First-principles data

r2SCAN predicts that Hf on Zr's site next to interstitial O in monoclinic ZrO2 (P21/c) (charge +2, atom: Zr with 8 O at 2.05 to 2.29 Å, 2.3 Å from the defect) has a ground-state q_Bader(Zr) of 2.63 e and a shift in the QTAIM atomic charge of Zr from its value in the defect-free crystal of -0.03 e.